| compound | symmetry | method | result |
|---|---|---|---|
| Cd₂UF₈ | I4̄2m | r2SCAN+U | effective density of states for holes at T = 300 K 8.6e+20 cm⁻³; splitting between the top valence band and the next same-spin band 0.18 eV |
| Ca₂Fe₂₂O₃₃ | P1 | r2SCAN+U | effective density of states for holes at T = 300 K 4.3e+20 cm⁻³; splitting between the top valence band and the next same-spin band 0.01 eV; separation of the valence-band edges of the two spin channels 0.34 eV |
| BaCu₂(PO₄)₂ | P1̄ | DFT-r2SCAN | effective density of states for holes at T = 300 K 6.2e+20 cm⁻³; splitting between the top valence band and the next same-spin band 0.00 eV; separation of the valence-band edges of the two spin channels 0.11 eV |
| K3EuSi2O7 | P63/mmc | DFT-r2SCAN | effective density of states for holes at T = 300 K 7.9e+20 cm⁻³; splitting between the top valence band and the next same-spin band 0.00 eV; separation of the valence-band edges of the two spin channels 0.30 eV |
| Na3ScNp2S6 | C2/m | DFT-r2SCAN | effective density of states for holes at T = 300 K 5.6e+19 cm⁻³; splitting between the top valence band and the next same-spin band 0.00 eV; separation of the valence-band edges of the two spin channels 2.11 eV |
| KNiInCl₆ | P312 | r2SCAN+U+rVV10 | effective density of states for holes at T = 300 K 5.7e+20 cm⁻³; splitting between the top valence band and the next same-spin band 0.00 eV; separation of the valence-band edges of the two spin channels 0.27 eV |
| K₂Np₂VS₆ | C2/m | r2SCAN+rVV10 | effective density of states for holes at T = 300 K 2.5e+20 cm⁻³; splitting between the top valence band and the next same-spin band 0.10 eV; separation of the valence-band edges of the two spin channels 1.63 eV |
| Li2GaMoF8 | Cmmm | r2SCAN+U | effective density of states for holes at T = 300 K 2.6e+20 cm⁻³; splitting between the top valence band and the next same-spin band 0.05 eV; separation of the valence-band edges of the two spin channels 2.82 eV |